crystal & method & formation energy from the elements [eV per atom] & observed \\
\hline
ε-diiron nitride & r²SCAN & 0.00 & Fe2N (ζ orthorhombic, Pbcn): formation enthalpy -0.9 kcal/mol \\